butane adsorbed on α-cristobalite SiO2(101) with 4.9 single silanols per nm², molecular adsorption, coverage 0.61 nm⁻² | HSE06-D3//r²SCAN+rVV10 (remark: the same calculation in r2SCAN+rVV10 missed its lab check) | E_ads (negative for stable adsorption): -0.39 eV
N2H4 adsorbed on the hydroxylated (0001) surface of α-Al2O3, with 15.3 bridging OH groups per nm², molecular adsorption, coverage 0.73 nm⁻² | ωB97M-V//r²SCAN+rVV10 (remark: not checked against measurements) | E_ads (negative for stable adsorption): -0.64 eV
HCl on F-terminated monoclinic HfO2(-111), 18.3 F per nm², molecular adsorption, coverage 0.76 nm⁻² | HSE06-D3//r²SCAN+rVV10 (remark: not checked against measurements; the surface is metastable, as it has a lower form; a bond of the surface opens) | E_ads (negative for stable adsorption): -0.42 eV
W(NtBu)2(NMe2)2 adsorbed on Si(100)-(2×1), with one H on each dimer atom, molecular adsorption, coverage 0.42 nm⁻² | ωB97M-V//r²SCAN+rVV10 (remark: not checked against measurements) | E_ads (negative for stable adsorption): -0.85 eV